Simulation summary

[PET-OMAD-S (machine-learned potential)] Au1 Pd1 Ti1 [I4mm], (110)-plane biaxial strain: -1%: lowest optical phonon at the zone centre (negative if imaginary) = 134.7 cm⁻¹
[HSE06] Ag1 Ca1 Ga1 La1 [F-43m], lattice parameters set to CaLaCuGa values: computed band gap = 0.00 eV
[MS1] As2 La3 P1 [Immm]: formation energy = -1.66 eV/atom
[PBEsol] Ba2 Hf1 S2 Te2 [I4/mmm]: shear modulus (Hill average) = 26.71 GPa, Young's modulus (Hill average) = 68.22 GPa, elastic constant C11 = 119.6 GPa, elastic constant C12 = 38.48 GPa, elastic constant C13 = 17.68 GPa, elastic constant C33 = 84.40 GPa
[r2SCAN] VB2 (vanadium diboride) [R-3m], -1.6% [0001] uniaxial strain: lattice constant a = 2.940 Å, lattice constant c = 19.70 Å, density = 4.904 g/cm³, mean distance to the nearest neighbour = 1.867 Å, shortest distance from B to its first shell of neighbours = 1.698 Å, longest distance from B to its first shell of neighbours = 1.793 Å [lab value: unstrained VB2 (P6/mmm): density 5070 kg/m³]
[r2SCAN] BaZnO2 (barium zincate) [P3121], -3% strain along the [1-100] axis, no transverse cell relaxation: lowest optical phonon at the zone centre (negative if imaginary) = 78.15 cm⁻¹
[PBEsol] NaGeP [R3m]: volume = 21.4 Å³/atom
[rVV10] Ge2 S10 Sn3 [P-3m1]: formation energy = -0.39 eV/atom
[r2SCAN] NaLiZnSiSe4 [Pc]: density = 3.668 g/cm³, mean distance to the nearest neighbour = 2.395 Å, lattice constant a = 6.658 Å, lattice constant b = 6.975 Å, lattice constant c = 10.81 Å, β of the conventional cell = 127.6 °
[r2SCAN] C1 N2 Nb1 Ta2 [Ama2], lattice parameters set to Ta2VCN2 values: density of states within about 0.4 eV of the Fermi level = 0.223 states/eV per atom
[rSCAN] Al1 N2 Sc1 [P4/nmm]: computed smallest direct gap = 0.622 eV
[r2SCAN] Hf3 Sn2 Zr1 [P-4m2], (001)-plane biaxial strain: -1.5%: computed band gap = 0.00 eV